According to r²SCAN with half a core hole, an O atom (of a hydroxyl; neighbours In at 2.15 Å (which has 6 O), In at 2.16 Å (6 O); H at 0.969 Å; 0.97 Å from the defect) at interstitial H (charge +1; as a hydroxyl; nearest metals In at 2.5 Å, In at 2.6 Å, In at 2.8 Å, Ga at 2.9 Å and In at 3.0 Å) in amorphous In-Ga-O with In:Ga = 2:1 (broadened by 1 eV, energy scale aligned to the experimental peak of ZnO) (remark: such values missed their lab check; a learned potential made the glass; includes a lasting rearrangement of the glass) has a X-ray absorption onset E_onset at the O K edge (0.25 Mb criterion) of 533.49 eV, an absorption-weighted mean photon energy ⟨E⟩ at the O K edge from 528 to 548 eV of 539.83 eV, an O K-edge XAS peak position (1st of 3 peaks) of 536.7 eV, a position of the 2nd of 3 oxygen K-edge absorption peaks of 540.9 eV and an E_peak (O K-edge absorption, peak 3 of 3) of 546.0 eV.